DFT results

Task: estimate the r2SCAN meta-GGA result for an O atom (bonded to 2 In and 1 Zn; 2.22 Å from the defect) at interstitial H (charge -1; as a hydroxyl; nearest metals In at 2.5 Å, Zn at 2.7 Å, Zn at 2.7 Å, In at 3.6 Å and Ga at 3.6 Å) in amorphous InGaZnO4 with a low mass density of 4.75 g cm⁻³ (remark: not checked against measurements; a learned potential made the glass; metals trap two of the electrons, and in HSE06 such forms are almost never as stable as charge +1; without the cell's charged background, about 0.2 eV higher per unit of positive charge; with the core hole its sign may differ).
Answer: initial-state O 1s binding-energy shift (relative to its element's mean in the defect-free film) -0.41 eV and initial-state O 1s binding-energy shift (relative to the same atom without the defect) -0.13 eV

Task: estimate the r2SCAN meta-GGA result for an Os dopant on an Al site (Os_Al) in AlN (net spin 2 μB at charge +3 and 1 μB at charge +2) (remark: this method missed its lab check).
Answer: transition level above valence band (+3/+2) 0.15 eV and transition level below conduction band (+3/+2) 4.75 eV